First-principles data

| compound | space group | system | theory | surface energy [J/m²] |
|---|---|---|---|---|
| NdCo9Si4 | I4/mcm | (101)-oriented surface | r2SCAN | 2.25 |
| AgMg2GaS4 | I-42m | (110)-oriented surface | r2SCAN | 0.59 |